Calculated properties

Ni₆MnNb in P4/mmm, #123 by r²SCAN => net moment 0.64 μB per atom
Ni₅Si in Cm, #8 by r²SCAN => net moment 0.27 μB per atom
Sc3Fe4P4 in Immm by r²SCAN => net moment 0.00 μB per atom
Ga₂CuCr in P4/mmm, #123 by r²SCAN => net moment 0.00 μB per atom
Ni₁₄MnW in P4/mmm, #123 by r²SCAN => net moment 0.70 μB per atom
VEuKO₄ in Cmcm, #63 by r²SCAN => net moment 1.00 μB per atom
MnK₃H₅ in I4/mcm, #140 by r²SCAN => net moment 0.00 μB per atom
NbRhCoO₆ in P4₂nm, #102 by r²SCAN+U => net moment 0.11 μB per atom